Calculated properties

## IrAl/Ga0.67Sc0.33N/IrAl stack in short circuit ((0001)-oriented wurtzite film, Ir-terminated (001) electrodes), 8 cation monolayers, alloy ordered with zigzag chains of the minor cation, misfit taken up by straining the CsCl-type IrAl, atomically abrupt interfaces, no domain walls
PBEsol on r2SCAN+rVV10 geometries results
remark: the same calculation in HSE06 missed its lab check
electron Schottky barrier height with polarization pointing away from the interface: 1.80 eV
electron SBH at the interface on the head side of the polarization vector: 1.62 eV
hole barrier height for polarization directed away from the interface: 1.24 eV
p-type SBH (polarization into the interface): 1.42 eV

## tetragonal (P4mm) PbTiO3(001) sandwiched between short-circuited Cu(001) electrodes, 16 cation layers, TiO2-terminated bottom and PbO-terminated top, fcc Cu strained to match the film, abrupt interfaces, single domain, polarization up after spontaneous reversal from down
r2SCAN+rVV10 results
remark: the same calculation in HSE06 missed its lab check; the electrode is strained by up to 8.7%; a band edge is near the Fermi level in r2SCAN+rVV10, so carriers may spill into the film
electron Schottky barrier height with polarization pointing away from the interface: 0.92 eV
electron SBH at the interface on the head side of the polarization vector: 0.23 eV
hole barrier height for polarization directed away from the interface: 1.09 eV
p-type SBH (polarization into the interface): 1.78 eV

## short-circuit capacitor model of (001) HfO2 in the monoclinic P21/c structure, contacted on both sides by RuO2(100) with O termination, 8 cation planes thick, clamped to the polar phase's lattice, twofold axis a along the polar phase's long axis, rutile RuO2 strained to fit the film, single domain
r2SCAN+rVV10 results
remark: the same calculation in HSE06 missed its lab check; an electrode reconstructed; an interface reacted
interfacial E_C − E_F (top and bottom average): 3.07 eV
average p-type Schottky barrier height of the two interfaces: 1.56 eV

## a shorted capacitor of wurtzite AlN (0001) between Ru(0001) electrodes, 8 cation planes thick, hcp Ru strained to fit the film, abrupt single-domain model, with 1/3 H added for each outermost cation at its top interface, polarized away from the top interface
TASK on r2SCAN+rVV10 geometries results
remark: the same calculation in HSE06 missed its lab check; sensitive to the k-mesh
electron Schottky barrier height with polarization pointing away from the interface: 3.97 eV
electron SBH at the interface on the head side of the polarization vector: 4.03 eV
hole barrier height for polarization directed away from the interface: 2.04 eV
p-type SBH (polarization into the interface): 1.98 eV

## wurtzite Al0.67Sc0.33N(0001) film sandwiched between two Pt(111) electrodes under short-circuit boundary conditions, 8 cation planes thick, ordered alloy (minority cations in zigzag chains), epitaxially strained fcc Pt, ideally abrupt interfaces, single polar domain, Mo as the top electrode's first atomic plane, P down, away from the top interface
HSE06 band edges on the r2SCAN+rVV10 line-up results
remark: this method missed its lab check; an electrode reconstructed
electron Schottky barrier height with polarization pointing away from the interface: 1.13 eV
electron SBH at the interface on the head side of the polarization vector: 2.61 eV
hole barrier height for polarization directed away from the interface: 3.20 eV
p-type SBH (polarization into the interface): 1.71 eV

## shorted capacitor with a tetragonal PbTiO3 (001) ferroelectric layer (P4mm) on SrRuO3(001) with SrO termination and under Pd(001), 17 cation planes thick, ending in TiO2, cubic perovskite SrRuO3 and fcc Pd strained to fit the film, abrupt single-domain model, polarized toward the top interface
PBEsol with a finer k-mesh on r2SCAN+rVV10 geometries results
remark: the same calculation in HSE06 missed its lab check; sensitive to spin; a band edge is near the Fermi level in r2SCAN+rVV10, so carriers may spill into the film
electron Schottky barrier height with polarization pointing away from the interface: 1.11 eV
electron SBH at the interface on the head side of the polarization vector: -0.05 eV
hole barrier height for polarization directed away from the interface: 0.46 eV
p-type SBH (polarization into the interface): 1.63 eV

## a shorted capacitor of polar (Pca21) Hf0.5Zr0.5O2 (111) between Pt(111) electrodes, 6 cation planes thick, ordered alloy, fcc Pt strained to fit the film, abrupt single-domain model, polarization counted from cubic fluorite, with 1 O removed for each outermost cation at its top interface, polarized away from the top interface
PBEsol on r2SCAN+rVV10 geometries results
remark: the same calculation in HSE06 missed its lab check
electron Schottky barrier height with polarization pointing away from the interface: 1.41 eV
electron SBH at the interface on the head side of the polarization vector: 2.08 eV
hole barrier height for polarization directed away from the interface: 2.64 eV
p-type SBH (polarization into the interface): 1.98 eV

## wurtzite AlN(0001) film sandwiched between two Pt(111) electrodes under short-circuit boundary conditions, 8 cation planes thick, fcc Pt strained to fit the film, abrupt single-domain model, with 1/3 N removed and 1/3 O added for each outermost cation at its top interface, polarized toward the top interface
HSE06 band edges on the r2SCAN+rVV10 line-up results
remark: this method missed its lab check; an electrode reconstructed
electron Schottky barrier height with polarization pointing away from the interface: 3.57 eV
electron SBH at the interface on the head side of the polarization vector: 2.76 eV
hole barrier height for polarization directed away from the interface: 2.07 eV
p-type SBH (polarization into the interface): 2.88 eV

## a shorted capacitor of wurtzite Al0.67Sc0.33N (0001) on Pt(111) and under W(110), 8 cation planes thick, ordered alloy with zigzag chains of the rarer cation, fcc Pt and bcc W strained to fit the film, abrupt single-domain model, polarized toward the top interface
HSE06 band edges on the r2SCAN+rVV10 line-up results
remark: this method missed its lab check; an electrode reconstructed
electron Schottky barrier height with polarization pointing away from the interface: 2.14 eV
electron SBH at the interface on the head side of the polarization vector: 1.78 eV
hole barrier height for polarization directed away from the interface: 1.99 eV
p-type SBH (polarization into the interface): 2.35 eV

## a shorted capacitor of polar (Pca21) Hf0.5Zr0.5O2 (111) between Ru(0001) electrodes, 6 cation planes thick, ordered alloy, hcp Ru strained to fit the film, abrupt single-domain model, polarization counted from cubic fluorite, with Mo in place of the metal of the electrode's first plane at its top interface, polarized away from the top interface
r2SCAN+rVV10 results
remark: the same calculation in HSE06 missed its lab check
electron Schottky barrier height with polarization pointing away from the interface: 1.17 eV
electron SBH at the interface on the head side of the polarization vector: 2.05 eV
hole barrier height for polarization directed away from the interface: 3.43 eV
p-type SBH (polarization into the interface): 2.55 eV

## polar Pca2_1 Hf0.5Zr0.5O2(001) slab between two RuAl(110) electrodes held at the same potential, 8 cation planes thick, ordered alloy, CsCl-type RuAl strained to the film, abrupt single-domain model, polarization referenced to cubic fluorite, 1/2 O added per outermost cation at the top interface, P pointing away from the top interface
HSE06 band edges on the r2SCAN+rVV10 line-up results
remark: this method missed its lab check
electron Schottky barrier height with polarization pointing away from the interface: 2.08 eV
electron SBH at the interface on the head side of the polarization vector: 2.11 eV
hole barrier height for polarization directed away from the interface: 3.70 eV
p-type SBH (polarization into the interface): 3.66 eV

## a shorted capacitor of polar (Pca21) Hf0.5Zr0.5O2 (001) on Ti-ended TiN(111) and under Ir(111), 8 cation planes thick, ordered alloy, rock-salt TiN and fcc Ir strained to fit the film, abrupt single-domain model, polarization counted from cubic fluorite, polarized toward the top interface
PBEsol with a finer k-mesh on r2SCAN+rVV10 geometries results
remark: the same calculation in HSE06 missed its lab check; the top electrode is strained by up to 6.9%
electron Schottky barrier height with polarization pointing away from the interface: 0.95 eV
electron SBH at the interface on the head side of the polarization vector: 2.60 eV
hole barrier height for polarization directed away from the interface: 3.14 eV
p-type SBH (polarization into the interface): 1.49 eV

## tetragonal (P4mm) PbTiO3(001) sandwiched between short-circuited Pt(001) electrodes, 17 cation planes thick, ending in TiO2, fcc Pt strained to fit the film, abrupt single-domain model, with Al in place of all the outermost cations at its top interface, polarized toward the top interface, reached by spontaneous reversal from the opposite polarity
RPBE on r2SCAN+rVV10 geometries results
remark: the same calculation in HSE06 missed its lab check; carriers spilled into the film in r2SCAN+rVV10, so barriers and fields reflect a pinned band edge, not the interface
electron Schottky barrier height with polarization pointing away from the interface: 0.56 eV
electron SBH at the interface on the head side of the polarization vector: -0.13 eV
hole barrier height for polarization directed away from the interface: 1.17 eV
p-type SBH (polarization into the interface): 1.86 eV

## a shorted capacitor of wurtzite Al0.67Sc0.33N (0001) on Mo(110) and under W(110), 8 cation planes thick, ordered alloy with zigzag chains of the rarer cation, bcc Mo and bcc W strained to fit the film, abrupt single-domain model, polarized toward the top interface
r2SCAN+rVV10 results
remark: the same calculation in HSE06 missed its lab check
electron Schottky barrier height with polarization pointing away from the interface: 1.10 eV
electron SBH at the interface on the head side of the polarization vector: 1.51 eV
hole barrier height for polarization directed away from the interface: 2.26 eV
p-type SBH (polarization into the interface): 1.85 eV

## shorted capacitor with a tetragonal PbTiO3 (001) ferroelectric layer (P4mm) on SrRuO3(001) with SrO termination and under Ir(001), 17-cation-plane film with TiO2 terminations, cubic-perovskite SrRuO3 and fcc Ir matched to the film in-plane lattice, sharp interfaces, single domain, P pointing toward the bottom interface after spontaneously switching from the opposite state
PBEsol on r2SCAN+rVV10 geometries results
remark: the same calculation in HSE06 missed its lab check; carriers spilled into the film in r2SCAN+rVV10, so barriers and fields reflect a pinned band edge, not the interface
electron Schottky barrier height with polarization pointing away from the interface: 0.36 eV
electron SBH at the interface on the head side of the polarization vector: -0.27 eV
hole barrier height for polarization directed away from the interface: 1.29 eV
p-type SBH (polarization into the interface): 1.92 eV

## a shorted capacitor of wurtzite Ga0.67Sc0.33N (0001) between B-ended TiB2(0001) electrodes, 8 cation planes thick, ordered alloy with zigzag chains of the rarer cation, AlB2-type TiB2 strained to fit the film, single domain
HSE06 band edges on the r2SCAN+rVV10 line-up results
remark: this method missed its lab check; the electrode is strained by up to 5.3%; an electrode reconstructed; an interface reacted
electron Schottky barrier height with polarization pointing away from the interface: 2.01 eV
electron SBH at the interface on the head side of the polarization vector: 2.95 eV
hole barrier height for polarization directed away from the interface: 2.29 eV
p-type SBH (polarization into the interface): 1.35 eV